rutile SnO<sub>2</sub>, nearest-neighbor In<sub>Sn</sub>–Nb<sub>Sn</sub> pair, charge 0, atom: Nb with 6 O at 1.91 to 2.05 Å, part of the defect | r2SCAN ΔSCF (remark: such values missed their lab check, which had only other elements) | Nb 3d core-level shift with respect to Nb_Sn in the +1 charge state: -0.59 eV | initial-state component of the Nb 3d XPS chemical shift, referenced to niobium substituting for tin in the +1 charge state: -0.65 eV | final-state contribution to the Nb 3d core-level shift relative to Nb on the Sn site in charge state +1: 0.06 eV